According to transition-state theory with Eckart tunneling on ωB97M-V//ωB97X-D3(BJ), the formation of GeH₃SiHF₂ from GeH₄ and SiF₂ via gas-phase insertion (remark: this method missed its lab check on rates; may be far slower at low pressure) has a log10 of the per-collision reaction probability at 100 °C in the high-pressure limit of -23.3, a log10 of the per-collision reaction probability at 200 °C in the high-pressure limit of -19.1, a log10 of the per-collision reaction probability at 300 °C in the high-pressure limit of -16.3 and a log10 of the per-collision reaction probability at 400 °C in the high-pressure limit of -14.4.
According to transition-state theory with Eckart tunneling on ωB97M-V//ωB97X-D3(BJ), the protolytic ligand substitution of TiF₄(g) with CH₃C(O)OH(g) that produces Ti(CH₃C(O)O)F₃(g) and releases HF(g) (remark: this method missed its lab check on rates) has a log10 of the per-collision reaction probability at 100 °C in the high-pressure limit of -7.6, a log10 of the per-collision reaction probability at 200 °C in the high-pressure limit of -7.1, a log10 of the per-collision reaction probability at 300 °C in the high-pressure limit of -6.7 and a log10 of the per-collision reaction probability at 400 °C in the high-pressure limit of -6.4.
At the transition-state theory with Eckart tunneling on ωB97M-V//ωB97X-D3(BJ) level, the gas-phase protolysis TiBr3I + HI → TiBr2I2 + HBr (remark: this method missed its lab check on rates) shows a log10 of the per-collision reaction probability at 100 °C in the high-pressure limit of -13.9, a log10 of the per-collision reaction probability at 200 °C in the high-pressure limit of -11.7, a log10 of the per-collision reaction probability at 300 °C in the high-pressure limit of -10.2 and a log10 of the per-collision reaction probability at 400 °C in the high-pressure limit of -9.1.
At the transition-state theory with Eckart tunneling on ωB97M-V//ωB97X-D3(BJ) level, the gas-phase ligand exchange SiH2I2 + Si(CH3)3(N(CH3)2) → SiHI2N(CH3)2 + SiH(CH3)3 (remark: not checked against measurements) shows a log10 of the per-collision reaction probability at 100 °C in the high-pressure limit of -20.7, a log10 of the per-collision reaction probability at 200 °C in the high-pressure limit of -17.9, a log10 of the per-collision reaction probability at 300 °C in the high-pressure limit of -16.1 and a log10 of the per-collision reaction probability at 400 °C in the high-pressure limit of -14.8.
At the transition-state theory with Eckart tunneling on ωB97M-V//ωB97X-D3(BJ) level, WOCl₄(g) + CH₃C(O)OH(g) → WO(CH₃C(O)O)Cl₃(g) + HCl(g) (remark: this method missed its lab check on rates; overstated, as the saddle lies below the reactants) shows a log10 of the per-collision reaction probability at 100 °C in the high-pressure limit of -2.8, a log10 of the per-collision reaction probability at 200 °C in the high-pressure limit of -3.3, a log10 of the per-collision reaction probability at 300 °C in the high-pressure limit of -3.6 and a log10 of the per-collision reaction probability at 400 °C in the high-pressure limit of -3.8.
At the transition-state theory with Eckart tunneling on ωB97M-V//ωB97X-D3(BJ) level, the gas-phase reaction Hf(CH3O)(MeCp)2(CH3) + B(OH)(OSiH3)2 → Hf(OB(OSiH3)2)(CH3O)(MeCp)2 + CH4 (second reactant: a molecular model of boron's hydroxyl; surface modeled: silica) (remark: not checked against measurements; another of the model's groups binds in the highest saddle, which may lie too low) shows a log10 of the per-collision reaction probability at 100 °C in the high-pressure limit of -10.8, a log10 of the per-collision reaction probability at 200 °C in the high-pressure limit of -10.5, a log10 of the per-collision reaction probability at 300 °C in the high-pressure limit of -10.2 and a log10 of the per-collision reaction probability at 400 °C in the high-pressure limit of -9.9.
At the transition-state theory with Eckart tunneling on ωB97M-V//ωB97X-D3(BJ) level, the gas-phase formation of AlF₃ and C₂H₆ from Al(C₂H₅)F₂ and HF by protonolysis (remark: this method missed its lab check on rates; overstated, as the saddle lies below the reactants) shows a log10 of the per-collision reaction probability at 100 °C in the high-pressure limit of -1.4, a log10 of the per-collision reaction probability at 200 °C in the high-pressure limit of -2.0, a log10 of the per-collision reaction probability at 300 °C in the high-pressure limit of -2.3 and a log10 of the per-collision reaction probability at 400 °C in the high-pressure limit of -2.5.
According to transition-state theory with Eckart tunneling on ωB97M-V//ωB97X-D3(BJ), the gas-phase formation of Ga(CH₃)₂Br and CH₄ from Ga(CH₃)₃ and HBr by protonolysis (remark: this method missed its lab check on rates) has a log10 of the per-collision reaction probability at 100 °C in the high-pressure limit of -6.2, a log10 of the per-collision reaction probability at 200 °C in the high-pressure limit of -5.7, a log10 of the per-collision reaction probability at 300 °C in the high-pressure limit of -5.3 and a log10 of the per-collision reaction probability at 400 °C in the high-pressure limit of -5.0.
According to transition-state theory with Eckart tunneling on ωB97M-V//ωB97X-D3(BJ), the gas-phase oxidative addition RhH(PF3)3 + CH4 → RhH2(CH3)(PF3)3 (remark: this method missed its lab check on rates; may be far slower at low pressure) has a log10 of the per-collision reaction probability at 100 °C in the high-pressure limit of -15.7, a log10 of the per-collision reaction probability at 200 °C in the high-pressure limit of -13.2, a log10 of the per-collision reaction probability at 300 °C in the high-pressure limit of -11.5 and a log10 of the per-collision reaction probability at 400 °C in the high-pressure limit of -10.3.
According to transition-state theory with Eckart tunneling on ωB97M-V//ωB97X-D3(BJ), the gas-phase protolysis MoCp2Cl2 + HI → MoCpCl2I + CpH (remark: this method missed its lab check on rates; needs a change of spin, so may be far slower) has a log_10 P_r (reaction probability per collision, triplet path, HPL, 100 °C) of -25.2, a log_10 P_r (reaction probability per collision, triplet path, HPL, 200 °C) of -20.7, a log_10 P_r (reaction probability per collision, triplet path, HPL, 300 °C) of -17.8 and a log_10 P_r (reaction probability per collision, triplet path, HPL, 400 °C) of -15.7.
At the transition-state theory with Eckart tunneling on ωB97M-V//ωB97X-D3(BJ) level, the gas-phase addition Mo((CH3)3CN)2Cl2 + HCl → Mo((CH3)3CNH)((CH3)3CN)Cl3 (remark: not checked against measurements; may be far slower at low pressure) shows a log10 of the per-collision reaction probability at 100 °C in the high-pressure limit of -6.2, a log10 of the per-collision reaction probability at 200 °C in the high-pressure limit of -5.8, a log10 of the per-collision reaction probability at 300 °C in the high-pressure limit of -5.6 and a log10 of the per-collision reaction probability at 400 °C in the high-pressure limit of -5.4.
At the transition-state theory with Eckart tunneling on ωB97M-V//ωB97X-D3(BJ) level, the gas-phase protolysis of SiF₂(CH₃)(N(CH₃)₂) by HF to SiF₃N(CH₃)₂ + CH₄ (remark: this method missed its lab check on rates) shows a log10 of the per-collision reaction probability at 100 °C in the high-pressure limit of -22.8, a log10 of the per-collision reaction probability at 200 °C in the high-pressure limit of -19.1, a log10 of the per-collision reaction probability at 300 °C in the high-pressure limit of -16.6 and a log10 of the per-collision reaction probability at 400 °C in the high-pressure limit of -14.9.